DFT results

compound; symmetry; functional; computed Eg [eV]
Cs2NaCrH6; P-3m1, no. 164; HSE06 hybrid DFT; 4.82